When Zr$_{2}$Mg$_{3}$ (R-3m, no. 166) is calculated with r2SCAN meta-GGA, the density of electronic states g(E) within roughly 0.2 eV on either side of the Fermi level is 0.652 states/eV per atom. We ran r2SCAN meta-GGA on AlCoIrZr (F-43m, no. 216) and found that its lowest optical-branch frequency at the BZ center (negative for an imaginary mode) is 166.1 cm^-1. We ran MACE-MPA-0 (machine-learned potential) on SrBiAgSe3 (Cmcm) and found that its lowest optical-branch frequency at the BZ center (negative for an imaginary mode) is -31.52 cm^-1. When InKO$_{2}$ (R-3m, no. 166) is calculated with r2SCAN meta-GGA, the lowest optical-branch frequency at the BZ center (negative for an imaginary mode) is 115.7 cm^-1, the ⟨ε$_{∞}$⟩ is 3.602, the n$_{avg}$ (long-wavelength limit, mean over directions) is 1.898 and the extraordinary minus ordinary refractive index is -0.169. We ran PET-OMAD-S (machine-learned potential) on ordered W$_{0.5}$Mo$_{0.5}$Si (P4mm, no. 99) and found that its polycrystalline shear modulus in the Voigt-Reuss-Hill approximation is 135.1 GPa, its aggregate Young's modulus Y (VRH) is 336.8 GPa, its C11 is 320.8 GPa, its C12 is 184.4 GPa, its C13 is 146.6 GPa and its C33 is 396.6 GPa. When Ca$_{2}$SrF$_{6}$ (P-31m, no. 162) is calculated with HISS (remark: without LO-TO splitting), the highest-frequency Γ mode without LO–TO splitting is 392 cm^-1. We ran r2SCAN meta-GGA on Ga$_{3}$Sc$_{4}$N$_{7}$ (R-3m, no. 166) and found that its crystallographic density D$_{x}$ is 5.487 g cm⁻³, its avg. NN distance r$_{NN}$ is 2.185 Å, its unit cell dimension a is 3.107 Å, its cell parameter along the c axis is 52.88 Å and its average distance from the Ga site to its 6 nearest neighbors is 2.156 Å. Measurements on Ca2Sn (Pnma) find a density of 3.47 g/cm³ (single crystal, 273 K). We ran r2SCAN meta-GGA on cubic dicalcium stannide (Fm-3m, no. 225) and found that its crystallographic density D$_{x}$ is 3.076 g cm⁻³, its avg. NN distance r$_{NN}$ is 3.267 Å, its unit cell dimension a is 7.544 Å and its average distance from the Sn site to its 8 nearest neighbors is 3.267 Å.